First-principles data

r2SCAN gives neutral V_Au in PtAu (P4/nmm) (cell size N_atoms = 36) an average outward breathing displacement of the defect's nearest neighbours of -0.059 Å and a maximum host-atom displacement of 0.108 Å.